First-principles data

When a surface Co atom (bonded to H and 9 Co, and to Si of the adsorbate; 0.1 Å above the adsorbate-free surface's top heavy atom; one of 3 alike) beside the adsorbed product of the step SiH3* → SiH2* + H* (earlier: SiH4 dissociates at its bond to H) on adsorbate-free Co(0001) (θ = 1.19 nm⁻²) is calculated with r2SCAN+rVV10 (remark: the product may have lower forms), the bonded Co–H distance is 1.68 Å, the minimum bond distance r_min(Co–Co) is 2.44 Å, the maximum Co–Co bond length is 2.56 Å and the substrate–adsorbate bond distance d(Co–Si) is 2.25 Å.